Simulation summary

La₂SnO(100) (space group P4/nmm, #129), 9.4 Å thick film by r2SCAN meta-GGA → density of states within about 0.2 eV of the Fermi level 0.360 states/eV per atom
WTiO4, (110) film, about 7 Å thick ({100} on the underlying tetragonal axes), with Te for the outermost O by r2SCAN meta-GGA → density of states within about 0.2 eV of the Fermi level 0.250 states/eV per atom
Mg₃Y₃Zn₂Al(10-10) (space group P-62m, #189), 6.6 Å thick film by HSE06 hybrid DFT → density of states within about 0.2 eV of the Fermi level 0.757 states/eV per atom
VPdS₂(11-20) (space group P-6m2, #187), 7.7 Å thick film by HSEsol → density of states within about 0.2 eV of the Fermi level 0.453 states/eV per atom